Relaxed structures from a DFT study of interstitial Ga at the 90° Shockley partial in Si (Fd-3m)

They can include metastable forms and reference structures, such as a clean host or a free molecule. Learned potentials proposed many of the starting structures, and made any amorphous part.

The defect in the dipole's cell (GaSi576, charge -3), relaxed in r2SCAN:
577
Lattice="18.8602 -18.9094 0.0129 21.0645 18.9094 -0.0214 0 0 15.3992" pbc="T T T"
Si 19.644 -16.15 0.023
Si 21.83 -15.348 0.021
Si 15.063 -12.994 0.018
Si 21.729 -12.993 0.016
Si 17.283 -12.203 0.021
Si 23.913 -12.165 0.013
Si 10.539 -9.868 0.021
Si 17.246 -9.84 0.014
Si 23.878 -9.825 0.006
Si 19.469 -9.053 0.011
Si 19.493 -6.693 0.009
Si 28.298 -5.956 0.014
Si 8.257 -5.883 0.013
Si 15.05 -5.901 0.005
Si 21.717 -5.9 0.004
Si 28.321 -3.624 0.004
Si 34.76 -3.587 0.023
Si 8.186 -3.509 0.003
Si 15.153 -3.538 0.005
Si 21.815 -3.542 0.002
Si 3.678 -2.756 0.026
Si 17.418 -2.755 0.002
Si 17.735 -0.41 0.01
Si 36.675 -0.403 0
Si 1.095 0.399 0.038
Si 34.009 2.728 0.006
Si 7.345 2.794 0.004
Si 20.268 2.751 0.002
Si 13.756 2.889 0.017
Si 29.303 3.436 0.009
Si 15.966 3.601 0.006
Si 22.511 3.552 -0.001
Si 36.223 3.553 0.006
Si 29.357 5.831 0.015
Si 16.021 5.939 0.009
Si 22.624 5.908 0.002
Si 31.602 6.641 0.007
Si 18.231 6.715 0.003
Si 24.865 6.684 0.004
Si 24.895 9.05 0.004
Si 11.637 9.067 -0.012
Si 18.245 9.063 0.009
Si 13.842 9.835 0.024
Si 27.128 9.832 0.015
Si 20.455 9.852 0.001
Si 20.416 12.207 0.001
Si 27.102 12.207 0.005
Si 15.994 12.977 0.008
Si 22.626 12.997 0
Si 22.532 15.355 0.001
Si 18.074 16.143 0.01
Si 30.52 -2.888 0.12
Si 3.357 -0.396 0.086
Si 7.635 0.43 0.076
Si 13.807 12.17 0.056
Si 13.354 0.606 0.261
Si 31.054 -0.655 0.535
Si 11.143 0.615 1.258
Si 33.21 -0.5 1.722
Si 11.715 -3.433 1.807
Si 10.586 2.868 1.76
Si 16.329 -16.144 1.941
Si 18.528 -15.346 1.948
Si 18.415 -12.99 1.944
Si 25.021 -12.956 1.924
Si 13.896 -12.248 1.943
Si 20.621 -12.199 1.939
Si 13.884 -9.86 1.932
Si 20.579 -9.844 1.933
Si 27.176 -9.815 1.904
Si 16.12 -9.062 1.942
Si 29.395 -9.089 1.924
Si 9.423 -9.045 1.947
Si 22.785 -9.045 1.933
Si 29.38 -6.768 1.929
Si 16.149 -6.689 1.941
Si 22.801 -6.696 1.929
Si 9.428 -6.643 1.934
Si 18.39 -5.906 1.935
Si 25.013 -5.918 1.92
Si 11.674 -5.83 1.872
Si 25.089 -3.57 1.916
Si 18.494 -3.545 1.937
Si 27.305 -2.818 1.934
Si 14.044 -2.706 1.908
Si 20.737 -2.746 1.925
Si 27.523 -0.469 1.852
Si 21.028 -0.397 1.907
Si 23.292 0.397 1.854
Si 37.731 0.407 1.918
Si 23.618 2.743 1.912
Si 4.077 2.763 1.938
Si 16.98 2.753 1.935
Si 32.738 3.399 1.92
Si 25.906 3.492 1.905
Si 6.229 3.61 1.908
Si 19.202 3.551 1.931
Si 12.723 3.728 1.921
Si 32.724 5.812 1.933
Si 19.305 5.905 1.929
Si 25.989 5.867 1.917
Si 12.74 6.037 1.929
Si 14.955 6.742 1.934
Si 21.527 6.703 1.927
Si 8.34 6.771 1.862
Si 28.263 9.025 1.938
Si 14.949 9.072 1.944
Si 21.557 9.061 1.929
Si 23.782 9.85 1.927
Si 17.148 9.86 1.932
Si 17.102 12.205 1.933
Si 23.753 12.214 1.928
Si 19.301 12.991 1.926
Si 25.977 13.01 1.931
Si 19.206 15.339 1.922
Si 21.393 16.145 1.925
Si 21.096 18.506 1.931
Si 31.571 -5.991 2.015
Si 4.833 -3.532 1.956
Si 33.676 -2.805 1.956
Si 7.057 -2.705 1.961
Si 14.536 -0.382 2.006
Si 4.484 0.416 2.009
Si 16.747 0.401 1.958
Si 30.358 2.647 1.991
Si 28.247 6.628 1.957
Si 31.523 -3.664 2.068
Si 6.797 -0.337 2.112
Si 29.715 0.305 2.206
Ga 31.995 0.978 3.418
Si 11.243 -0.346 3.465
Si 9.475 3.686 3.695
Si 26.076 -9.065 3.837
Si 12.764 -9.035 3.849
Si 26.068 -6.737 3.846
Si 12.78 -6.639 3.826
Si 21.814 -3.547 3.847
Si 24.038 -2.757 3.839
Si 10.657 -2.651 3.755
Si 24.261 -0.404 3.816
Si 36.718 -0.434 3.845
Si 34.491 0.335 3.836
Si 26.476 0.366 3.76
Si 13.699 2.78 3.826
Si 22.523 3.546 3.839
Si 36.23 3.539 3.833
Si 22.634 5.907 3.845
Si 9.451 6.012 3.764
Si 24.877 6.686 3.84
Si 24.911 9.06 3.846
Si 19.646 -16.146 3.879
Si 21.831 -15.341 3.876
Si 15.066 -13.005 3.861
Si 21.729 -12.991 3.865
Si 17.284 -12.21 3.869
Si 23.921 -12.191 3.859
Si 10.54 -9.876 3.867
Si 17.25 -9.848 3.862
Si 23.876 -9.848 3.854
Si 19.472 -9.057 3.858
Si 19.496 -6.699 3.856
Si 28.284 -6.034 3.851
Si 15.035 -5.875 3.864
Si 21.716 -5.901 3.853
Si 8.316 -5.805 3.867
Si 28.295 -3.727 3.854
Si 34.792 -3.57 3.876
Si 15.113 -3.501 3.869
Si 8.31 -3.39 3.858
Si 3.653 -2.763 3.872
Si 17.397 -2.745 3.863
Si 3.338 -0.402 3.88
Si 17.718 -0.4 3.919
Si 1.105 0.404 3.864
Si 13.44 0.421 3.898
Si 19.978 0.4 3.866
Si 20.279 2.749 3.851
Si 26.978 2.69 3.861
Si 34.004 2.694 3.875
Si 7.301 2.896 3.86
Si 15.916 3.554 3.856
Si 29.357 5.814 3.908
Si 16.001 5.907 3.857
Si 31.603 6.633 3.866
Si 18.215 6.695 3.852
Si 11.646 6.777 3.85
Si 18.235 9.047 3.851
Si 11.634 9.098 3.856
Si 13.851 9.831 3.875
Si 20.445 9.843 3.853
Si 27.148 9.859 3.855
Si 13.828 12.157 3.903
Si 20.408 12.198 3.853
Si 27.144 12.251 3.85
Si 16.005 12.988 3.862
Si 22.616 12.989 3.851
Si 22.516 15.345 3.851
Si 18.116 16.123 3.857
Si 30.429 -2.861 4.01
Si 29.316 3.409 3.958
Si 7.711 0.605 4.129
Si 29.852 -0.611 4.493
Si 9.916 0.607 5.126
Si 27.648 -0.609 5.518
Si 10.455 2.853 5.627
Si 11.705 -3.44 5.74
Si 8.356 6.754 5.714
Si 16.298 -16.156 5.796
Si 18.506 -15.356 5.804
Si 18.409 -12.997 5.797
Si 25.021 -12.94 5.797
Si 13.933 -12.212 5.787
Si 20.616 -12.205 5.792
Si 13.901 -9.838 5.773
Si 20.573 -9.85 5.786
Si 27.186 -9.821 5.757
Si 16.132 -9.052 5.784
Si 22.78 -9.055 5.779
Si 29.394 -9.057 5.791
Si 9.421 -9.05 5.792
Si 9.427 -6.651 5.788
Si 16.159 -6.688 5.779
Si 22.791 -6.708 5.779
Si 29.383 -6.732 5.798
Si 31.588 -5.979 5.837
Si 18.397 -5.907 5.78
Si 25.002 -5.937 5.772
Si 11.669 -5.836 5.764
Si 18.504 -3.551 5.777
Si 25.054 -3.6 5.771
Si 4.817 -3.549 5.787
Si 27.266 -2.893 5.761
Si 33.699 -2.782 5.798
Si 7.027 -2.707 5.776
Si 14.007 -2.7 5.818
Si 20.746 -2.747 5.774
Si 21.042 -0.4 5.785
Si 33.476 -0.414 5.783
Si 4.323 0.41 5.833
Si 16.587 0.408 5.842
Si 23.271 0.41 5.762
Si 37.759 0.406 5.764
Si 16.969 2.747 5.782
Si 4.081 2.775 5.789
Si 23.598 2.755 5.773
Si 19.198 3.546 5.773
Si 25.868 3.527 5.767
Si 32.861 3.51 5.805
Si 6.239 3.633 5.804
Si 12.671 3.581 5.753
Si 12.709 5.929 5.76
Si 19.304 5.903 5.775
Si 25.974 5.892 5.773
Si 32.778 5.88 5.79
Si 14.922 6.699 5.781
Si 21.529 6.695 5.771
Si 28.227 6.659 5.802
Si 14.933 9.041 5.796
Si 28.256 9.043 5.786
Si 21.557 9.054 5.775
Si 17.14 9.83 5.776
Si 23.781 9.838 5.773
Si 17.107 12.175 5.773
Si 23.748 12.202 5.773
Si 19.303 12.982 5.783
Si 25.97 12.996 5.773
Si 19.216 15.335 5.786
Si 21.405 16.145 5.782
Si 21.146 18.512 5.789
Si 31.559 -3.65 5.889
Si 6.532 -0.371 5.889
Si 14.271 -0.341 5.944
Si 30.644 2.657 5.856
Si 31.244 0.354 6.124
Si 9.819 -0.371 7.314
Si 26.728 0.341 7.526
Si 10.408 -2.681 7.598
Si 24.413 -0.406 7.63
Si 9.472 3.677 7.587
Si 9.444 6.001 7.64
Si 19.646 -16.148 7.73
Si 21.832 -15.344 7.727
Si 15.063 -13 7.72
Si 21.735 -12.987 7.717
Si 17.283 -12.204 7.722
Si 23.919 -12.156 7.714
Si 10.537 -9.869 7.721
Si 17.246 -9.84 7.715
Si 23.887 -9.814 7.707
Si 12.769 -9.058 7.699
Si 19.469 -9.052 7.711
Si 26.095 -9.032 7.683
Si 12.799 -6.675 7.676
Si 19.493 -6.692 7.709
Si 26.107 -6.691 7.696
Si 8.255 -5.882 7.712
Si 15.048 -5.901 7.705
Si 21.718 -5.898 7.705
Si 28.321 -5.924 7.717
Si 28.362 -3.578 7.722
Si 34.794 -3.626 7.7
Si 8.185 -3.508 7.703
Si 15.152 -3.539 7.704
Si 21.817 -3.54 7.703
Si 3.679 -2.756 7.73
Si 17.415 -2.755 7.701
Si 24.048 -2.747 7.692
Si 17.734 -0.41 7.709
Si 36.72 -0.409 7.688
Si 19.961 0.407 7.689
Si 34.506 0.375 7.699
Si 27.013 2.698 7.657
Si 34.009 2.708 7.739
Si 7.346 2.794 7.704
Si 20.268 2.753 7.702
Si 13.756 2.888 7.715
Si 29.323 3.421 7.724
Si 36.22 3.546 7.713
Si 15.966 3.601 7.703
Si 22.511 3.553 7.699
Si 29.355 5.819 7.714
Si 16.022 5.938 7.706
Si 22.624 5.908 7.701
Si 31.596 6.642 7.705
Si 11.65 6.742 7.68
Si 18.231 6.716 7.701
Si 24.865 6.683 7.701
Si 24.894 9.049 7.703
Si 11.638 9.066 7.687
Si 18.244 9.064 7.706
Si 13.844 9.833 7.721
Si 20.456 9.849 7.703
Si 27.127 9.831 7.712
Si 20.418 12.203 7.707
Si 27.101 12.206 7.704
Si 16.009 12.949 7.697
Si 22.628 12.995 7.703
Si 22.534 15.353 7.706
Si 18.095 16.135 7.702
Si 3.37 -0.395 7.803
Si 1.114 0.402 7.766
Si 7.635 0.43 7.778
Si 13.813 12.168 7.751
Si 30.579 -2.846 7.854
Si 13.355 0.605 7.96
Si 31.125 -0.604 8.355
Si 11.144 0.615 8.957
Si 33.308 -0.601 9.427
Si 11.715 -3.432 9.506
Si 10.588 2.867 9.459
Si 18.414 -12.99 9.644
Si 25.023 -12.956 9.624
Si 13.882 -12.258 9.641
Si 20.621 -12.197 9.639
Si 13.878 -9.867 9.631
Si 20.581 -9.841 9.633
Si 27.178 -9.815 9.604
Si 16.114 -9.066 9.641
Si 29.397 -9.092 9.622
Si 9.42 -9.041 9.645
Si 22.789 -9.038 9.633
Si 29.384 -6.772 9.627
Si 16.146 -6.692 9.64
Si 22.808 -6.688 9.628
Si 9.427 -6.641 9.633
Si 18.387 -5.907 9.635
Si 25.023 -5.904 9.62
Si 11.673 -5.83 9.571
Si 25.106 -3.551 9.618
Si 18.491 -3.546 9.635
Si 33.728 -2.893 9.645
Si 27.324 -2.779 9.644
Si 14.043 -2.706 9.608
Si 20.733 -2.745 9.624
Si 21.026 -0.395 9.607
Si 27.572 -0.42 9.56
Si 23.288 0.4 9.556
Si 37.705 0.399 9.639
Si 23.616 2.745 9.612
Si 4.082 2.763 9.641
Si 16.98 2.754 9.634
Si 32.716 3.383 9.642
Si 25.904 3.495 9.606
Si 6.233 3.611 9.609
Si 19.201 3.553 9.629
Si 12.724 3.726 9.62
Si 32.708 5.797 9.628
Si 19.304 5.909 9.629
Si 25.986 5.869 9.617
Si 12.741 6.035 9.628
Si 14.956 6.739 9.631
Si 21.527 6.703 9.627
Si 8.342 6.771 9.561
Si 28.262 9.027 9.635
Si 14.95 9.068 9.642
Si 21.557 9.06 9.631
Si 23.782 9.848 9.628
Si 17.149 9.854 9.633
Si 17.105 12.198 9.638
Si 23.753 12.212 9.631
Si 19.301 12.992 9.631
Si 25.977 13.009 9.631
Si 19.199 15.342 9.63
Si 21.388 16.144 9.628
Si 21.081 18.503 9.644
Si 16.319 -16.149 9.651
Si 18.521 -15.347 9.653
Si 31.579 -6.009 9.716
Si 4.833 -3.533 9.658
Si 7.058 -2.705 9.663
Si 14.537 -0.381 9.704
Si 4.493 0.417 9.72
Si 16.747 0.402 9.658
Si 30.362 2.646 9.715
Si 28.244 6.63 9.651
Si 31.553 -3.686 9.782
Si 6.803 -0.337 9.818
Si 29.768 0.341 9.974
Si 11.245 -0.345 11.164
Si 34.236 0.329 11.435
Si 9.478 3.684 11.395
Si 26.076 -9.065 11.536
Si 12.762 -9.034 11.548
Si 26.069 -6.737 11.544
Si 12.779 -6.639 11.525
Si 28.286 -6.036 11.546
Si 28.303 -3.728 11.548
Si 21.811 -3.546 11.543
Si 24.034 -2.753 11.536
Si 10.658 -2.65 11.454
Si 24.265 -0.4 11.513
Si 36.552 -0.415 11.511
Si 26.482 0.373 11.462
Si 33.971 2.696 11.537
Si 13.7 2.78 11.526
Si 22.519 3.546 11.538
Si 36.196 3.528 11.541
Si 22.633 5.907 11.546
Si 9.452 6.009 11.463
Si 24.876 6.687 11.541
Si 11.646 6.772 11.549
Si 24.911 9.06 11.547
Si 27.145 12.251 11.55
Si 19.647 -16.147 11.577
Si 21.833 -15.342 11.574
Si 15.051 -13.015 11.561
Si 21.729 -12.991 11.564
Si 17.275 -12.218 11.565
Si 23.921 -12.191 11.558
Si 10.537 -9.872 11.565
Si 17.244 -9.853 11.56
Si 23.876 -9.848 11.553
Si 19.467 -9.061 11.557
Si 19.494 -6.702 11.554
Si 15.034 -5.875 11.563
Si 21.715 -5.901 11.551
Si 8.317 -5.805 11.567
Si 34.79 -3.601 11.599
Si 15.112 -3.501 11.568
Si 8.312 -3.391 11.558
Si 3.649 -2.765 11.573
Si 17.395 -2.744 11.562
Si 3.332 -0.404 11.583
Si 17.717 -0.399 11.618
Si 1.094 0.403 11.569
Si 13.441 0.422 11.597
Si 19.975 0.401 11.566
Si 20.276 2.75 11.55
Si 26.974 2.699 11.566
Si 7.305 2.894 11.559
Si 15.916 3.554 11.555
Si 29.347 5.825 11.606
Si 16.001 5.908 11.557
Si 31.595 6.637 11.558
Si 18.214 6.697 11.554
Si 18.233 9.049 11.557
Si 11.632 9.092 11.555
Si 13.852 9.816 11.575
Si 20.444 9.844 11.556
Si 27.147 9.86 11.554
Si 13.827 12.137 11.606
Si 20.404 12.2 11.558
Si 16.003 12.966 11.572
Si 22.614 12.988 11.553
Si 22.51 15.345 11.554
Si 18.088 16.147 11.554
Si 30.438 -2.865 11.706
Si 29.306 3.43 11.66
Si 7.718 0.605 11.83
Si 29.866 -0.612 12.164
Si 9.921 0.608 12.828
Si 27.67 -0.616 13.201
Si 10.457 2.854 13.328
Si 11.706 -3.44 13.439
Si 27.257 -2.898 13.447
Si 37.668 0.393 13.439
Si 8.354 6.75 13.412
Si 16.292 -16.155 13.492
Si 18.502 -15.36 13.498
Si 18.403 -13 13.494
Si 25.02 -12.943 13.496
Si 13.925 -12.212 13.486
Si 20.612 -12.209 13.49
Si 20.57 -9.853 13.485
Si 13.898 -9.838 13.472
Si 27.182 -9.827 13.456
Si 16.13 -9.054 13.483
Si 22.777 -9.058 13.477
Si 29.39 -9.065 13.488
Si 9.422 -9.049 13.492
Si 16.158 -6.689 13.478
Si 22.788 -6.711 13.477
Si 29.376 -6.743 13.494
Si 9.428 -6.65 13.488
Si 31.582 -5.998 13.534
Si 18.397 -5.908 13.478
Si 24.998 -5.94 13.469
Si 11.67 -5.835 13.463
Si 18.503 -3.551 13.475
Si 25.048 -3.602 13.464
Si 4.818 -3.55 13.486
Si 33.672 -2.777 13.504
Si 7.028 -2.709 13.474
Si 14.007 -2.699 13.518
Si 20.745 -2.748 13.472
Si 21.042 -0.401 13.483
Si 33.383 -0.417 13.466
Si 4.327 0.409 13.528
Si 16.587 0.408 13.542
Si 23.27 0.41 13.458
Si 16.968 2.748 13.482
Si 4.084 2.774 13.486
Si 23.594 2.755 13.471
Si 19.198 3.546 13.473
Si 25.86 3.531 13.468
Si 32.837 3.507 13.482
Si 6.241 3.632 13.501
Si 12.672 3.582 13.454
Si 12.709 5.929 13.461
Si 19.303 5.903 13.476
Si 25.972 5.895 13.476
Si 32.768 5.879 13.478
Si 14.922 6.697 13.484
Si 21.529 6.694 13.472
Si 28.224 6.668 13.503
Si 14.933 9.039 13.5
Si 28.254 9.05 13.486
Si 21.556 9.053 13.475
Si 17.137 9.832 13.485
Si 23.781 9.838 13.474
Si 17.1 12.179 13.491
Si 23.749 12.202 13.473
Si 19.292 12.995 13.482
Si 25.97 12.995 13.473
Si 19.194 15.352 13.485
Si 21.388 16.148 13.481
Si 21.085 18.511 13.467
Si 31.547 -3.678 13.583
Si 6.535 -0.372 13.586
Si 14.271 -0.34 13.644
Si 30.61 2.678 13.56
Si 31.168 0.363 13.802
Si 9.82 -0.371 15.014
Si 26.728 0.33 15.209
Si 10.409 -2.682 15.298
Si 24.414 -0.408 15.324
Si 9.472 3.678 15.287
Si 9.443 6.002 15.34
Si 12.771 -9.055 15.4
Si 26.083 -9.048 15.381
Si 12.8 -6.673 15.376
Si 26.088 -6.713 15.394
Si 24.046 -2.75 15.388
Si 19.963 0.405 15.388
Si 34.458 0.396 15.366
Si 27.003 2.687 15.352
Si 11.649 6.743 15.38
